First-principles data

r²SCAN predicts that a neutral vacant cobalt site in Al4NiCoRu2 in P4/mmm, tetragonal (32 atoms per supercell) (remark: doubtful: the average over energy may be far from the value at the Fermi level itself, and can even change the other way) has an electronic DOS in a window of about ±0.4 eV centered on the Fermi energy of 0.300 states/eV per atom.
LDA gives Mo2As2P in Cm, monoclinic (remark: doubtful: it includes the strain energy of another functional's geometry) a Mo2P3–Mo2As3 mixing energy (C2/m endmembers as reference) of 8.947 meV atom⁻¹.
HSE06 gives Pt3Ru3MoTa in P-6m2, hexagonal an electronic DOS in a window of about ±0.4 eV centered on the Fermi energy of 0.462 states/eV per atom.
PBEsol gives BiSn4AsP in P21/m, monoclinic a volume of 25.8 A^3/atom.